DFT results

| crystal | space group | system | method | Bader charge of O (on the site beside 2 Si) [e] | Bader charge of Si (on the site beside 4 O) [e] |
|---|---|---|---|---|---|
| silica | No. 152 | α-quartz structure | r2SCAN | -1.64 | 3.27 |